Calculated properties

Within HSE06+D3(BJ), a neutral Se-on-W antisite (next to 4 S and 2 Se) in NbW3S2Se6 (Imm2) (24-atom cell) is found to have a DOS within ~0.4 eV of EF of 0.133 states/eV per atom. Within r2SCAN, the Cᵢ⁰ defect in Rh₆HfSb (#123) (supercell size: 32 atoms) is found to have a maximum change in position of a host atom of 0.074 Å. A neutral Ti-on-K antisite (site 1 of 2) in K3TiTa2O9 (P-3m1) (30-atom cell) was studied in SOGGA11, where its DOS within ~0.4 eV of EF equals 0.247 states/eV per atom. The (100) surface of Pt4Cu3 (I4/mmm) (5.4 Å film) was studied in PBEsol, where its workfunction equals 5.32 eV.